{"compound": "AgAlO2 (silver aluminum oxide)", "space_group": "P6_3/mmc", "system": "Se-on-Al substitution, sublattice concentration 1/8", "method": "r²SCAN", "lattice constant a [Å]": 2.906, "lattice constant c [Å]": 12.55, "mean distance from the doped site to its 6 nearest neighbours [Å]": 2.033, "change in volume per atom [%]": 4.285}
{"compound": "Ba2MnO3", "space_group": "C2/c", "system": "Sr-on-Ba substitution (site 2 of 2), sublattice concentration 1/8", "method": "r²SCAN", "remark": "not the ground state", "lattice constant a [Å]": 5.864, "lattice constant b [Å]": 11.46, "lattice constant c [Å]": 12.61, "mean distance from the doped site to its 6 nearest neighbours [Å]": 2.658, "change in volume per atom [%]": -1.486}
{"compound": "CdZn5S4Se2", "space_group": "Pm", "method": "r²SCAN", "lattice constant a [Å]": 6.810, "lattice constant b [Å]": 3.924, "lattice constant c [Å]": 9.655}
{"compound": "SrLaPSe", "space_group": "R3m", "method": "r²SCAN", "lattice constant a [Å]": 4.362, "lattice constant c [Å]": 21.53}
{"compound": "rock-salt lead(II) telluride", "system": "Sc-on-Pb substitution, sublattice concentration 1/16", "method": "r²SCAN", "lattice constant a [Å]": 6.507, "mean distance from the doped site to its 6 nearest neighbours [Å]": 3.033, "change in volume per atom [%]": -1.301}
{"compound": "WAl4", "space_group": "P1", "system": "Cu-on-Al substitution (site 5 of 7), sublattice concentration 1/24", "method": "r²SCAN", "lattice constant a [Å]": 5.175, "lattice constant b [Å]": 5.218, "lattice constant c [Å]": 9.137, "mean distance from the doped site to its 13 nearest neighbours [Å]": 2.850, "change in volume per atom [%]": -1.489}
{"compound": "Co7Ni2Cu", "space_group": "P3m1", "system": "Mn-on-Co substitution (site 5 of 7), dopant: Mn, 14.3%", "method": "PBEsol", "lattice constant a [Å]": 2.457, "lattice constant c [Å]": 19.97, "mean distance from the doped site to its 12 nearest neighbours [Å]": 2.431, "change in volume per atom [%]": -0.428}
{"compound": "HgZn3S3Se", "space_group": "P3m1", "system": "In-on-Zn substitution (site 6 of 6), sublattice concentration 1/18", "method": "r²SCAN", "lattice constant a [Å]": 3.965, "lattice constant c [Å]": 26.17, "mean distance from the doped site to its 4 nearest neighbours [Å]": 2.596, "change in volume per atom [%]": 1.929}
{"compound": "stannite CZGS", "space_group": "I-42m", "system": "P-on-Zn substitution, sublattice concentration 1/4", "method": "r²SCAN", "lattice constant a [Å]": 5.332, "lattice constant c [Å]": 10.61, "mean distance from the doped site to its 4 nearest neighbours [Å]": 2.418, "change in volume per atom [%]": 1.740}
{"compound": "Hf4Ni3P8", "space_group": "P-4m2", "method": "r²SCAN", "lattice constant a [Å]": 3.572, "lattice constant c [Å]": 17.37}
{"compound": "Sc6Ag5Bi", "space_group": "C2/m", "method": "r²SCAN", "lattice constant a [Å]": 8.449, "lattice constant b [Å]": 14.79, "lattice constant c [Å]": 4.887}
{"compound": "Sr2Ca2Au", "space_group": "C2/m", "method": "r²SCAN", "lattice constant a [Å]": 8.390, "lattice constant b [Å]": 13.65, "lattice constant c [Å]": 8.149}